Calculated properties

YMnO3 (P21/m) by hybrid DFT (HSE06) => Eg (HSE06) 3.15 eV [experiment: YMnO3 (hexagonal, P63cm): optical gap = 1.28 eV (single crystal, 298 K, absorption edge)]
LiNi3O4 (Cmmm) by hybrid DFT (HSE06) => Eg (HSE06) 1.42 eV
Li11Ni4Te3O19 (#1) by hybrid DFT (HSE06) => Eg (HSE06) 2.53 eV
LiEuF3 (#221) by hybrid DFT (HSE06) => Eg (HSE06) 3.53 eV